Calculated properties

KLi₃Ba₂Y₂ZrO₉ [#20] by r2SCAN -> shear elastic modulus 51 GPa, elastic modulus (E) 129 GPa
LiCuAl2S4 [Pc] by r2SCAN -> shear elastic modulus 30 GPa, elastic modulus (E) 78 GPa